Calculated properties

Within r²SCAN+rVV10, Gd2TeS2 (space group P-3m1) is found to have an avg. spin mag. moment per Gd (own + induced) of 7 Bohr magnetons.
PaAgLi2Se4 (space group P2/m) was studied in r²SCAN, where its average Bader volume of Li equals 4.0 Å3, its average Bader volume of Ag equals 19.2 Å3, its average Bader volume of Pa equals 19.9 Å3 and its average Bader volume of Se equals 33.0 Å3.
Within r²SCAN, NbSr2O3N (space group Cmcm) is found to have a K_0 of 133 GPa.
Within r²SCAN+rVV10, Ga2AgTe4 (space group P-42m) is found to have a resistivity–mean free path product along the worst axis of 91.4 ×10⁻¹⁶ Ω m².
Within r²SCAN, Sc8PTe3S3 (space group R-3m) is found to have a resistivity–mean free path product along the worst axis of 149 ×10⁻¹⁶ Ω m².
Within r²SCAN+rVV10, TaNbSe (space group P4/nmm) is found to have a width of the hyperbolic region of 0.00 eV and a ⟨ε_2^inter⟩ (800–2500 nm) of 39.
Within r²SCAN + SOC, AsPO5 (space group C2/c) is found to have a r2SCAN E_g w/ SOC of 3.56 eV.
Within r²SCAN, Mo5Ti (space group C2/m) is found to have a titanium electric field gradient (V_zz) of -0.56 ×10²¹ V/m², a η_Q(Ti) of 0.54, a modulus of the titanium nuclear quadrupole coupling e²Qq/h of 3.34 MHz and a position of the highest-frequency peak in the titanium NQR spectrum of 0.693 MHz.
UPtNaS3 (space group Cmcm) was studied in r²SCAN, where its E_hull equals 120 meV per atom, its cohesive energy of the solid equals 4.80 eV per atom, its calculated density equals 7.04 g/cc and its formation enthalpy with spin-orbit coupling equals -1.282 eV per atom.
The 99Ru Mössbauer spectrum of Ca4RuIn (space group C2/c) was studied in r²SCAN, where its isomer shift at Ru nuclei with respect to a metallic Ru absorber equals 0.07 mm/s, its Ru quadrupole coupling constant equals 0.21 mm/s, its ruthenium electric field gradient (V_zz) equals 2.70 ×10²¹ V/m² and its η_Q(Ru) equals 0.82.
Within r²SCAN, Ga8MnY2 (space group P4/mmm) is found to have a number of electrons in occupied 4d states per Y atom of 2.4, an yttrium 4d band centre (filled states only, Fermi level at zero) of -2.72 eV, a number of electrons in occupied 3d states per Mn atom of 5.8, a manganese 3d band centre (filled states only, Fermi level at zero) of -2.37 eV, a number of electrons in occupied 4s states per Ga atom of 1.1 and a gallium 4s band centre (filled states only, Fermi level at zero) of -6.22 eV.
Within r²SCAN, marcasite RuP2 is found to have a m*_DOS (electrons) of 1.3 m₀, an effective density of states in the conduction band at room temperature of 3.7e+19 per cm³, a ΔE to next CB of 0.26 eV, an effective mass of holes of 0.35 m₀, a hole DOS mass m_dh of 1.0 m₀ and an effective valence band density of states (300 K) of 2.6e+19 per cm³.
Within r²SCAN, Ir3VCa2 (space group P63/mmc) (remark: metallic, and in good metals electrons carry most of the heat) is found to have a carrier thermal conductivity at room temperature according to the Wiedemann–Franz law of 21 W/(m·K), a K/G of 2.65, a longitudinal speed of sound of 4.63 km/s, a v_t of 2.32 km/s, a mean sound velocity v_m of 2.60 km/s, a Debye temperature (Θ_D) of 298 K and a κ_L,min of 0.76 W/(m·K).
TcSO6F (space group P21/c) was studied in r²SCAN+rVV10, where its technetium electric field gradient (V_zz) equals 8.79 ×10²¹ V/m², its η_Q(Tc) equals 0.18, its modulus of the technetium nuclear quadrupole coupling e²Qq/h equals 27.4 MHz, its position of the highest-frequency peak in the technetium NQR spectrum equals 4.56 MHz, its sulfur electric field gradient (V_zz) equals 7.22 ×10²¹ V/m² and its η_Q(S) equals 0.06.
Fe3PtAs4 (space group Pm) was studied in r²SCAN, where its enthalpy of formation equals -0.11 eV per atom.
ZnMg14Si (space group P-6m2) was studied in r²SCAN, where its unscreened intraband plasma energy equals 5.07 eV, its unscreened plasma energy (minimum over polarisation directions) equals 4.85 eV, its energy of the lowest plasmon mode equals 11.52 eV, its LSPR quality factor −ε′/ε″ (λ = 633 nm) equals 2.0, its solar absorptance α_s (opaque) equals 14 % and its fraction of daylight transmitted by a 10-nm-thick film equals 18 %.
MgRb2Br4 (space group I4/mmm) was studied in r²SCAN+rVV10, where its effective mass of electrons in the (001) plane equals 0.34 m₀ and its m_e*[001] equals 0.43 m₀.
Ru2Ta2Sc (space group Cmcm) was studied in r²SCAN, where its mean net atomic charge of Sc from Bader analysis equals 1.50 e, its mean net atomic charge of Ta from Bader analysis equals 0.66 e and its mean net atomic charge of Ru from Bader analysis equals -1.41 e.
Within r²SCAN, Rh4Ir5 (space group I4/mmm) is found to have a C_abs/V of a small sphere in water (400–700 nm) of 6.4 μm²/μm³ and a C_abs/V of a small sphere in water (700–1350 nm) of 1.7 μm²/μm³.
AuIrMg4La2 (space group Amm2) was studied in r²SCAN, where its imaginary part of the dielectric constant due to interband transitions at 0.5 eV equals 64, its imaginary part of the dielectric constant due to interband transitions at 0.75 eV equals 43, its imaginary part of the dielectric constant due to interband transitions at 1 eV equals 30, its imaginary part of the dielectric constant due to interband transitions at 1.25 eV equals 25, its imaginary part of the dielectric constant due to interband transitions at 1.5 eV equals 23 and its imaginary part of the dielectric constant due to interband transitions at 2 eV equals 21.
Sr3CuGa3 (space group C2/m) was studied in r²SCAN, where its intraband plasma frequency equals 3.01 eV, its RMS Fermi velocity equals 3.74 ×10⁵ m/s, its bulk resistivity × electron mean free path equals 23.3 ×10⁻¹⁶ Ω m², its lowest Drude plasma frequency equals 1.61 eV, its Drude plasma energy (maximum over directions) equals 4.26 eV and its ρλ along the most favorable axis equals 11.9 ×10⁻¹⁶ Ω m².
Within r²SCAN, BiGdO3 (space group Cm) is found to have an avg. spin mag. moment per Gd (own + induced) of 7 Bohr magnetons.
Within r²SCAN, Rh3RuZr4 (space group P4/mmm) is found to have a DOS at the Fermi level of 0.83 per eV per atom.
CdCaSrBr6 (space group P-31c) was studied in r²SCAN+rVV10, where its calculated smallest direct band-gap energy E_g,dir equals 4.03 eV.